[r2SCAN shifted to the HSE06 gap] Y2(SeO4)3 (space group R-3c): photon energy at which the direct absorption coefficient reaches 1 μm⁻¹ = 6.78 eV, calculated offset of the absorption onset above the band gap = 0.39 eV, photon energy at which the direct absorption coefficient reaches 10 μm⁻¹ = 7.44 eV, α_direct at λ = 589 nm = 0.00 per μm, maximum theoretical PV efficiency for a 0.5-micrometer-thick absorber (direct absorption only) = 0.0 %
[r2SCAN shifted to the HSE06 gap] LiBi3O4I2 (space group Amm2, No. 38): photon energy at which the direct absorption coefficient reaches 1 μm⁻¹ = 3.19 eV, calculated offset of the absorption onset above the band gap = 0.51 eV, photon energy at which the direct absorption coefficient reaches 10 μm⁻¹ = 3.69 eV, α_direct at λ = 589 nm = 0.00 per μm, maximum theoretical PV efficiency for a 0.5-micrometer-thick absorber (direct absorption only) = 2.3 %